Formula, Symmetry, Method, Result
UHSe2, R3m, r²SCAN+rVV10, "sizes of spin moments (with spin-orbit coupling, U) 0.89 μB"
CuTl₃Rb₃Cl₈, C2/m, r²SCAN+U+rVV10, "sizes of spin moments (with spin-orbit coupling, Cu) 0.65 μB; net spin moment (with spin-orbit coupling) 1.00 μB per formula unit"